Calculated properties

- tausonite (strontium titanate), ε_[111] = +1.6%, uniaxial: PBE energy relative to the unstrained cell 2.356 meV/atom, uniaxial stress, positive in tension 4.191 GPa